Calculated properties

orthorhombic Ca6Cu2Ag [Immm] was studied in r²SCAN, where its average volume per atom equals 29.5 Å3/atom.

Within r²SCAN, tetragonal V2NiPd [P4/mmm] is found to have a net spin moment of 0.00 μ_B/atom.

kappa-gallium oxide [Pna21] was studied in r²SCAN, where its Ga 4s electron count per atom (filled states) equals 0.5, its occupied Ga 4s band centre relative to the VBM equals -5.67 eV, its Ga 4p electron count per atom (filled states) equals 0.7, its occupied Ga 4p band centre relative to the VBM equals -3.47 eV, its O 2p electron count per atom (filled states) equals 4.9 and its occupied O 2p band centre relative to the VBM equals -2.41 eV.

Within r2SCAN shifted to the HSE06 gap, trigonal TlAcTeO6 [P-31c] is found to have a n(E ⊥ c) at 589 nm of 1.99 and a refractive index along the c axis at 589 nm of 1.92.

orthorhombic Mg3Pt2Si2 [Pbcm] was studied in r²SCAN, where its partial DOS of Pt 5d states at EF per eV and Pt atom equals 0.13 and its partial DOS of Si 3p states at EF per eV and Si atom equals 0.31.

orthorhombic TiVW14 [Cmmm] was studied in r²SCAN, where its main component Vzz of the EFG tensor at V equals -0.76 ×10²¹ V/m², its vanadium electric field gradient (EFG) asymmetry parameter equals 0.73, its absolute value of the nuclear quadrupole coupling constant of vanadium equals 0.957 MHz and its highest-frequency V NQR line equals 0.194 MHz.

K3Bi5Cu2S10 [Pnnm] was studied in r2SCAN+rVV10, where its Cu–S nearest-neighbor distance equals 2.33 Å, its Bi–S nearest-neighbor distance equals 2.68 Å and its K–S nearest-neighbor distance equals 3.09 Å.

monoclinic C2H3Cl3 (trichloroethane) [P21/c] was studied in r2SCAN+rVV10, where its calculated Eg^dir equals 5.51 eV.

orthorhombic C8H12B2N4O5 [P21212] was studied in r2SCAN+rVV10, where its main component Vzz of the EFG tensor at B equals 2.94 ×10²¹ V/m², its boron electric field gradient (EFG) asymmetry parameter equals 0.20, its absolute value of the nuclear quadrupole coupling constant of boron equals 2.88 MHz and its highest-frequency B NQR line equals 1.45 MHz.

Within r2SCAN+U, Ca(VO)2(PO4)2·4H2O [P1] is found to have a hole effective mass at 14° from the a axis of 3.8 m_0 and a hole mass mh at 15° off the b-axis of 4.5 m_0.

C28H36S2 [P-1] was studied in r2SCAN+rVV10 shifted to the HSE06 gap, where its E_onset (direct absorption, α = 1/μm) equals 3.39 eV, its calculated absorption edge offset above Eg equals 0.03 eV, its E_onset (direct absorption, α = 10/μm) equals 3.40 eV, its optical absorption coefficient for vertical transitions at a wavelength of 589 nm equals 0.00 per μm and its theoretical maximum power conversion efficiency of a 0.5 μm thick solar cell from direct absorption equals 1.7 %.

Within r²SCAN, K4U5O15(TeO3)2 [P-1] is found to have a calculated Eg^dir of 2.08 eV and a calculated Eg^SOC of 1.71 eV.

Within r2SCAN+rVV10, monoclinic CH3N4NaO2 [P21/c] is found to have a me* (18° from [101]) of 2.9 m_0 and a me* at 24° from a of 40 m_0.

Within r²SCAN, monoclinic LiCeU2Se4 [P2/m] is found to have a Js of 0.29 T and a Fermi-level spin polarization of -4 %.

Within HSE06, Li2HgZnCl6 [R3] is found to have a calculated VBM–CBM gap of 3.57 eV.

Within r2SCAN+rVV10, monoclinic Rb2Ca3Br8 [C2/m] is found to have a Rb 4p electron count per atom (filled states) of 6.0, an occupied Rb 4p band centre relative to the VBM of -8.83 eV, a Br 4p electron count per atom (filled states) of 5.8 and an occupied Br 4p band centre relative to the VBM of -0.95 eV.

triclinic LaAg(SO4)2 [P-1] was studied in r²SCAN, where its stiffness coefficient c45 equals 2.1 GPa, its stiffness coefficient c46 equals 4.7 GPa and its stiffness coefficient c56 equals -2.9 GPa.

CsSnI3 [Pnma] was studied in r2SCAN+rVV10, where its average QTAIM charge of Cs equals 0.84 e, its average QTAIM charge of Sn equals 0.97 e and its average QTAIM charge of I equals -0.60 e.

hexagonal SrPtAs [P-6m2] was studied in r²SCAN, where its CIE 1976 lightness equals 76, its CIELAB a* equals 1, its CIE 1976 b* coordinate equals 20 and its CIELAB chroma C* equals 20.

Within HSE06, tetragonal Na5Dy4Si4O16F [I-4] (remark: 4f levels left out) is found to have a calculated Eg^dir of 6.72 eV.

Within r²SCAN, cubic ScZrW4 [F-43m] is found to have a partial DOS of Sc 3d states at EF per eV and Sc atom of 0.62, a partial DOS of Zr 4d states at EF per eV and Zr atom of 0.81 and a partial DOS of W 5d states at EF per eV and W atom of 0.40.

Within HSE06, orthorhombic CdSeO3 (cadmium selenite) [Pnma] is found to have a calculated Eg^dir of 4.84 eV and a calculated Eg^SOC of 4.69 eV.

Within r²SCAN, tetragonal Zr2MnRu [P4/mmm] is found to have a R at λ = 450 nm of 51 %, a R at λ = 550 nm of 54 %, a R at λ = 633 nm of 60 % and a R at λ = 650 nm of 60 %.

Within HSE06, V3Si2O8 [Pc] is found to have a largest absolute integrated magnetization in any V atomic sphere of 1.97 μB.